Calculated properties

At the r2SCAN level, CoRh3As4S4 (space group R3) shows a formation enthalpy of -0.67 eV/atom.

According to PBEsol, the (111) surface of RhNi3 (space group Pm-3m) (8.2 Å film) has an E$_{vac}$ − E$_F$ of 5.23 eV.

According to r2SCAN+D3(BJ), rubidium niobium chloride (Rb$_2$NbCl$_6$) (space group No. 225) has a DOS within ~0.4 eV of E$_F$ of 0.787 states/eV per atom.

At the PBEsol+DMFT level, ordered Hf$_{0.5}$Ti$_{0.5}$Te$_2$ (space group No. 74) shows a maximum long-time d-shell magnetic moment in the paramagnetic phase of 0.107 μ_B, a maximum instantaneous local moment of a d shell of 1.509 μ_B and a m*/m$_{band}$ of 1.107.

At the r2SCAN+rVV10 level, Ag substituting for Sn in Sr3Sn2O7 (space group Cmcm) (1 in 8) shows a calculated widest gap in the density of states around E$_F$ of 1.798 eV and a calculated energy gap between occupied and unoccupied states of 0.270 eV.

At the HSE12s+SOC level, a (110) slab of Ru-Rh-Al compound Ru$_4$RhAl$_5$ (t$_{film}$ ≈ 9 Å, surface ∥ parent {310}_cubic, outermost Al → In) shows an E$_{vac}$ − E$_F$ of 3.99 eV.

At the vdW-DF-C09 level, the Ag-Cu compound AgCu (space group No. 129) (remark: doubtful: it includes the strain energy of another functional's geometry) shows a formation enthalpy of 0.05 eV/atom.

At the HSE06 level, nitrogen incorporated on the oxygen sublattice (next to 2 Cd and 2 Zn) in ordered Cd$_{0.2}$Zn$_{0.8}$O (space group No. 44) (1 out of 15) shows a unit-cell parameter a of 3.259 Å, a unit-cell parameter b of 16.68 Å, a unit cell dimension c of 4.680 Å, a mean dopant-site bond length (CN = 4) of 2.101 Å and a relative change in volume per atom of 0.261 %.